First-principles data

a free-standing (001) film of 6 cation layers cut from antipolar orthorhombic (Pbca) ZrO2, indexed on a 10.1 × 5.3 × 5.1 Å cell, bare, doped with 2 N for O and 1 O vacancy per 53 Å² cell, dopants in the outermost cation layer by r2SCAN+rVV10 (remark: not checked against measurements; includes a lasting rearrangement of the host) => mean number of cations bound to N 4, mean bond length of N 2.155 Å, mean Bader charge of N -1.68 e, shortest distance from N to N 5.17 Å, shortest distance from N to O vacancy 2.08 Å, mean change in the bond vectors far from the dopants 0.02 Å